Simulation summary

formula	space group	system	theory	remark	result
adsorbed Cl atom on Si-precovered Mo(321), Si precoverage 16.2 × 10¹⁴ cm⁻²	-	1.11 nm² cell	rev-vdW-DF2	the surface itself rearranges	net QTAIM charge on the adsorbate -0.73 e; work function shift upon adsorption 0.20 eV; maximum harmonic vibrational wavenumber of the adsorbate 320 cm^-1
decomposition of surface-bound BCl2 to surface-bound BCl and chlorine adatom on Ru(0001)	-	-	optB88-vdW//rev-vdW-DF2	not checked against measurements	reaction energy relative to isolated adsorbed species, without coadsorbate interactions -1.07 eV
gaseous SiH2(nBu)	-	name: butyldihydridosilicon	ωB97M-V//ωB97X-D3(BJ)	not checked against measurements	ionisation energy (vertical) 7.74 eV; adiabatic ionization energy (AIE) 6.52 eV; VEA 0.66 eV; anion VDE 1.76 eV
cubic Cu	Fm-3m, cubic	interstitial H at the dislocation whose line lies at 60° to its 1/2⟨110⟩ Burgers vector, Burgers vector 1/2⟨110⟩, line along ⟨110⟩, glide plane (111), one defect per 7.6 Å of line	PBEsol	-	d_NN(H) at the dislocation core 1.79 Å; net charge of H at the dislocation core from Löwdin population analysis -0.35 e; distance r from the core center, most stable site 3.4 Å; percentage excess in Voronoi volume at its preferred site in the pristine core 4.4 %